Calculated properties

| formula | space group | system | functional | result |
|---|---|---|---|---|
| Mg<sub>2</sub>ZnS<sub>2</sub>Se | Cmc2<sub>1</sub> | (100) face, 6.0 Å thick film | PBEsol | ionization potential 5.73 eV |
| BaMgPt<sub>2</sub>Zn | I-4m2 | Ir<sub>Pt</sub>, 1 out of 10 | r²SCAN | cell parameter a 4.312 Å; c lattice constant 11.59 Å; average bond length at the dopant site (5 nearest neighbors) 2.624 Å; lattice volume change on a per-atom basis -0.375 % |
| Pt<sub>3</sub>Cu<sub>4</sub>Al | R3m | Mn<sub>Cu</sub> (site 4 of 4), doped with 25% manganese | rMS-RPBEl | DOS near E<sub>F</sub> (about ±0.4 eV) 0.584 states/eV per atom; spin polarization near E<sub>F</sub> -0.43 %; net spin magnetization integrated over the cell 4.053 μ_B; highest spin moment of any atom 3.680 μ_B |
| Co<sub>6</sub>ZrSi<sub>4</sub> | P-6m2 | V<sub>Si</sub><sup>×</sup> (6-fold site), relative to the pure elements, supercell of 33 atoms | PET-OMat-S (machine-learned potential) | formation enthalpy 3.55 eV |